DFT results

GeBi2Te4, two-dimensional (2D) nanosheet by r2SCAN meta-GGA (remark: doubtful) → EA 4.2 eV
BiSbSe2Te, two-dimensional (2D) nanosheet by HSE06@PBE → EA 4.6 eV
MoTe2, sheet by revPBE+SOC → EA 3.7 eV
BSb, two-dimensional (2D) nanosheet by PBE+D3(BJ) → EA 4.2 eV
MnBi2Te4, two-dimensional (2D) nanosheet, ε_biax = +0.8% in plane by HSE06 hybrid DFT → EA 3.8 eV
In6TeS5, sheet by DFT (PBE) (remark: doubtful) → EA 4.4 eV
GeSb2Te4, two-dimensional (2D) nanosheet by HSE06@PBE → EA 4.0 eV
Sb2Te2Se, two-dimensional (2D) nanosheet by revPBE → EA 3.9 eV
CdI2, two-dimensional (2D) nanosheet by HSE06 hybrid DFT → EA 3.4 eV
ZrNCl, two-dimensional (2D) nanosheet by DFT-LDA → EA 5.0 eV
SnSSe, sheet, +1% biaxial strain in its plane by RPBE+D3+SOC (remark: doubtful) → EA 5.2 eV
HfSe2, sheet by HSEsol → EA 4.9 eV
Hf2TiSnS8, two-dimensional (2D) nanosheet by DFT (PBEsol) → EA 5.7 eV
Mg2ClBr3, two-dimensional (2D) nanosheet by r2SCAN meta-GGA → EA 2.1 eV
BiSbSe3, sheet by DFT (PBEsol) → EA 5.0 eV
WSeTe, two-dimensional (2D) nanosheet by r2SCAN meta-GGA (remark: doubtful) → EA 3.9 eV
In3Ga3Se2STe3, two-dimensional (2D) nanosheet by PW91 (remark: doubtful) → EA 4.5 eV
WSe2, two-dimensional (2D) nanosheet by LAK → EA 3.6 eV
GaSe, two-dimensional (2D) nanosheet, ε_biax = +1% in plane by DFT (PBEsol) → EA 4.0 eV
SnGeHf2O6, two-dimensional (2D) nanosheet, ε_biax = +0.5% in plane by SCAN (remark: doubtful) → EA 2.7 eV
BiCl3, two-dimensional (2D) nanosheet by DFT (PBE) → EA 4.4 eV
AuBr, sheet, +6% uniaxial strain in its plane, at right angles to a shortest lattice vector by DFT (PBEsol) → EA 3.3 eV
GeSSe, two-dimensional (2D) nanosheet by DFT (PBE) (remark: doubtful) → EA 5.9 eV
InBiSb4Se6Te3, two-dimensional (2D) nanosheet, ε_biax = +2.4% in plane by DFT (PBEsol) (remark: doubtful) → EA 4.9 eV
TiHf2S4Se2, two-dimensional (2D) nanosheet by PW91 → EA 5.4 eV
InSe, two-dimensional (2D) nanosheet, ε_biax = +2% in plane by DFT-LDA → EA 4.0 eV
Bi3SbTe6, sheet, -1.5% biaxial strain in its plane by PBE+D3(BJ) (remark: doubtful) → EA 3.3 eV
CdBiSe2Cl, sheet by DFT (PBEsol) → EA 4.9 eV
As2Se3, two-dimensional (2D) nanosheet by PBE+D3 → EA 4.0 eV
BiSbTe3, two-dimensional (2D) nanosheet, ε_biax = +3% in plane by HSE06@PBE (remark: doubtful) → EA 4.5 eV
WMoO6, sheet, -0.75% biaxial strain in its plane by PBEsol+U (remark: doubtful) → EA 7.5 eV
ZrAsBr, sheet by DFT (PBE) (remark: doubtful) → EA 4.4 eV